{"formula": "Co-Pd compound CoPd", "sg": "#166", "case": "(10-11)-oriented surface, slab thickness = 9.1 Å", "xc": "MACE-MPA-0 (machine-learned potential)", "specific surface energy [J/m2]": 1.52}